Formula & Theory & Remark & Dopant chemical potential relative to saturation [eV] \\
\hline
ZnTe with 10^15 lithium dopant atoms per cubic centimetre, synthesized at 930 °C with the anion share set to 1 & HSE (33% exact exchange) defect and phase energies in mass action & - & -1.50 \\
ZnTe grown in a hydrogen ambient (10^0 bar, 1000 °C, anion share 0.3) with As at a doping level of 10^19.43 cm⁻³ and given a post-growth anneal at 700 °C & HSE (33% exact exchange) defect and phase energies in mass action & - & -0.129 \\
CuGaSe2 with 27% CuGaS2, doped with 10^18 cm⁻³ Na, grown at 575 °C with anion share 0.9 and copper share 0.9 and 10^0 bar of hydrogen & VASP (PBEsol) & hydrogen from H2 or its compound with the anion, whichever gives it the lower chemical potential & -0.0946 \\
CuGaSe2, doped with 10^17.9 cm⁻³ Cd, grown at 750 °C with anion share 1 and copper share 1 and 10^−2 bar of hydrogen, annealed at 400 °C & VASP (PBEsol) & - & -0.742 \\
CuScO2, doped with 10^20.7 cm⁻³ Mg, grown at 1100 °C with anion share 0.7 and copper share 1 & HSE06 defect energies in mass-action equilibrium & - & 0.251 \\
AlSb with 10^19.5 beryllium dopant atoms per cubic centimetre, synthesized at 900 °C with the anion share set to 1 & HSE (33% exact exchange) defect and phase energies with PBEsol corrections in mass action & - & -0.109 \\
CuGaS$_2$–CuAlS$_2$ alloy (10% CuAlS$_2$) doped with Cd to 10^17.9 cm⁻³, grown at 750 °C, anion share 1, copper share 1 and a hydrogen partial pressure of 10^−2 bar, with a post-growth anneal at 400 °C & VASP (PBEsol) & hydrogen from H2 or its compound with the anion, whichever gives it the lower chemical potential & -0.511 \\
cadmium-doped GaSe with a dopant concentration of 10^17.56 cm⁻³, grown at 900 °C with anion share 0.84 and a hydrogen partial pressure of 10^−2.5 bar & HSE06 defect and phase energies in mass-action equilibrium & - & -0.0380 \\
GaAs with 10^18.7 zinc dopant atoms per cubic centimetre, synthesized at 800 °C with the anion share set to 0.3 & HSE (33% exact exchange) defect and phase energies with PBEsol corrections in mass action & - & -0.470 \\